{"compound": "NaInO2 (sodium indate)", "space_group": "R-3m", "system": "spin polarization neglected", "method": "DFT (r2SCAN)", "formation enthalpy [eV atom⁻¹]": -1.89}
{"compound": "HfZr2PS4", "space_group": "R-3m", "method": "DFT (r2SCAN)", "volumetric mass density [g/cm3]": 4.82, "energy above the convex hull of competing phases [meV per atom]": 20, "energy of cohesion [eV atom⁻¹]": 5.84, "N(E_F) [per eV per atom]": 0.21}
{"compound": "(210) antiperovskite Ni3InN surface", "system": "spin polarization neglected", "method": "DFT (r2SCAN)", "γ_surf [J/m^2]": 1.56}
{"compound": "Tl2SrTe2", "space_group": "P-3m1", "method": "hybrid DFT (HSE06)", "theoretical smallest direct gap [eV]": 1.92, "theoretical fundamental gap including spin–orbit effects [eV]": 1.14}
{"compound": "Rb6NaLiSi8", "space_group": "P213", "system": "no spin", "method": "r²SCAN+rVV10", "bulk modulus [GPa]": 19}
{"compound": "Zr5CoRhIn", "space_group": "P4/mmm", "method": "DFT (r2SCAN)", "remark": "the magnetic order is undecided", "magnetic moment [μB/atom]": 0.00}
{"compound": "KNi5InN2", "space_group": "P4/mmm", "method": "DFT (r2SCAN)", "shear modulus μ [GPa]": 26, "Young's modulus [GPa]": 71}
{"compound": "MgSiN2 (magnesium silicon nitride)", "space_group": "R-3m", "method": "DFT (r2SCAN)", "volumetric mass density [g/cm3]": 3.99, "energy above the convex hull of competing phases [meV per atom]": 293, "energy of cohesion [eV atom⁻¹]": 5.06, "measured": "MgSiN2 (Pna21): density = 3.12 g/cm³ (X-ray density, X-ray powder diffraction)"}
{"compound": "Tm2SiO5", "space_group": "P-1", "system": "interstitial Cu", "method": "the study of a defect (r²SCAN, against HSE06's band edges)", "E_form (mid-gap Fermi level, growth conditions favoring the defect) [eV]": 2.39, "copper interstitial defect formation energy relative to the pure element, with the Fermi level at midgap [eV]": 2.39}
{"compound": "PbCdRu2O7", "space_group": "Imma", "system": "double counting: following, kelvin: 900", "method": "r²SCAN+DMFT at 900 K", "magnetic-ion contribution to the states at the poorer edge of the DMFT gap (0 if there is no gap or a wide band sets it) [%]": 0.00}
{"compound": "CaLa2SnO6", "space_group": "R-3", "method": "DFT (r2SCAN)", "volumetric mass density [g/cm3]": 6.11, "energy above the convex hull of competing phases [meV per atom]": 32, "energy of cohesion [eV atom⁻¹]": 6.11}
{"compound": "RaB2O4", "space_group": "R-3c", "method": "r²SCAN+rVV10", "bulk modulus [GPa]": 44}
{"compound": "Y2Mo3O12", "space_group": "C2/c", "system": "(11-1) surface", "method": "DFT (r2SCAN)", "γ_surf [J/m^2]": 0.63}
{"compound": "bismuth ruthenium sulfide (BiRuS)", "space_group": "Pbca", "method": "DFT (r2SCAN)", "magnetic moment [μB/atom]": 0.00}
{"compound": "Sn2TeBr2", "space_group": "R-3m", "method": "rev-vdW-DF2", "formation enthalpy [eV atom⁻¹]": -0.57}
{"compound": "Hf2GeSiAs2", "space_group": "P-4m2", "method": "DFT (r2SCAN)", "formation enthalpy [eV atom⁻¹]": -0.73}
{"compound": "AsPSe3", "space_group": "P21/c", "method": "r²SCAN+D4", "volume [Å³/atom]": 26.3}
{"compound": "Co3Ni4ZnGa4", "space_group": "P4/mmm", "method": "DFT (r2SCAN)", "remark": "the magnetic order is undecided", "magnetic moment [μB/atom]": 0.44}
{"compound": "Ca3Ga intermetallic", "space_group": "Cmcm", "system": "N_i defect", "method": "DFT (r2SCAN)", "difference in total cell magnetic moment (with minus without one interstitial N atom) [μB]": 0.44}
{"compound": "BeWO4", "space_group": "F-43m", "method": "GW (G₀W₀@r²SCAN)", "theoretical band gap [eV]": 7.94}
{"compound": "GeAs2", "space_group": "Pbam", "method": "DFT (r2SCAN)", "formation enthalpy [eV atom⁻¹]": -0.06}
{"compound": "gallium tin oxide (Ga4SnO7)", "space_group": "Pmn2_1", "method": "DFT (r2SCAN)", "bulk modulus [GPa]": 43}
{"compound": "zirconium lead nitride (Zr2PbN)", "space_group": "P6_3/mmc", "method": "DFT (r2SCAN)", "magnetic moment [μB/atom]": 0.00}
{"compound": "Ga2Al8As5P5", "space_group": "P-4m2", "method": "hybrid DFT (HSE06)", "formation enthalpy [eV atom⁻¹]": -0.64}